* copper cadmium tin selenide Cu2CdSnSe4 [No. 25]: DFT-r2SCAN D(E) averaged from about 0.2 eV below to about 0.2 eV above EF 0.061 states/eV per atom
* Li2GeTe3 [P1]: HSE12 calculated energy band gap 1.23 eV
* Sr2TeBr2 [No. 166]: DD-PBE0 calculated energy band gap 4.41 eV
* Na2BeGeP2 [No. 156]: PET-OMAD-S (machine-learned potential) E_f -0.36 eV atom⁻¹
* NbSSe [No. 156]: r2SCAN+D3(BJ) volume 20.7 Å3/atom
* C15H10Se2 [No. 2]: DFT-r2SCAN hole effective mass (harmonic mean over directions) 5.159 m_e
* Mg2LaAu2Ga2 intermetallic [No. 166]: PET-MAD-S 1.6 (machine-learned potential) (remark: without LO-TO splitting) highest-frequency Γ mode without LO–TO splitting 254 cm-1
* hafnium vanadium telluride HfV2Te4 [No. 12]: DFT-HSE06 (remark: not the ground state) calculated energy band gap 0.00 eV